First-principles data

Task: estimate the SevenNet-l3i5+D3(BJ) (machine-learned potential) result for ordered Na0.75Li0.25S (P-3m1) ((0001) plane strained biaxially by -1.2%).
Answer: energy relative to the unstrained cell 1.356 meV/atom and mean in-plane stress, positive in tension -0.963 GPa